PBE+D3(BJ) predicts that Se substituting for Cl in α-BeCl2 (space group Ibam) (12.5% Se) has a net spin magnetisation per cell of 1 Bohr magnetons and a largest single-site spin moment (m_max) of 0.513 Bohr magnetons.
r2SCAN meta-GGA predicts that a Zr atom occupying a Sc lattice site in rhombohedral scandium aluminate (space group R3c) (25% Zr) has a net spin magnetisation per cell of 0.999 Bohr magnetons and a largest single-site spin moment (m_max) of 0.484 Bohr magnetons.
r2SCAN+rVV10 predicts that a Se atom occupying a N lattice site (site 3 of 4) in alpha-silicon nitride (1 in 16) has a net spin magnetisation per cell of 1 Bohr magnetons and a largest single-site spin moment (m_max) of 0.189 Bohr magnetons.
MS2 predicts that a P atom occupying a S lattice site (site 1 of 3) in trigonal ordered MoS₁.₅Se₀.₅ (space group P3m1) (16.7% P) (remark: doubtful) has a net spin magnetisation per cell of 0.144 Bohr magnetons and a largest single-site spin moment (m_max) of 0.091 Bohr magnetons.